DFT results

1. AlMe3 adsorbed on amorphous HfO2 with 6.7 F per nm², coverage 0.84 × 10¹⁴ cm⁻², molecular state: r2SCAN+rVV10 (remark: one small patch, and a learned potential made the glass; the surface is metastable, as it has a lower form) shortest bond length between an C atom of the adsorbate and an Hf atom of the surface 2.61 angstrom, shortest bond length between an Al atom of the adsorbate and an O atom of the surface 1.89 angstrom, largest Al-C bond length change upon adsorption 0.098 angstrom